Q: What does r2SCAN ΔSCF on r2SCAN+rVV10 geometries give for a surface Ti atom (bonded to 5 O, and to Cl of the adsorbate; 0.7 Å below the adsorbate-free surface's top heavy atom; one of 2 alike) beside intact adsorbed TaCl5 on bare anatase-phase TiO2 (101) substrate (coverage 0.86 per nm²) (remark: its lab check passed, but had no case like this; less sure for a transition metal in a compound)?
A: The Ti 2p3/2 core-level shift excluding final-state screening, relative to the same line of the substrate is -0.21 eV.

Q: What does r2SCAN ΔSCF on r2SCAN+rVV10 geometries give for a Ti atom (in C4H13N2OTi; bonded to O and 2 N, and to 2 O of the surface) of the adsorbed product of the step O-Ti(NMe2)3* + H2O → O-Ti(NMe2)2(OH)* + HNMe2 (earlier: Ti(NMe2)4 binds at O-H and loses NMe2 as HNMe2) on hydroxylated hexagonal La2O3(0001) surface at a coverage of 10.0 OH nm⁻² (coverage 0.83 per nm²) (remark: not checked against measurements; one of several forms of this termination; the surface is metastable, as it has a lower form; the product may have lower forms; less sure for a transition metal in a compound)?
A: The initial-state part of the Ti 2p3/2 shift (relative to Ti bonded to 4 N in gaseous Ti(NMe2)4) is -0.04 eV.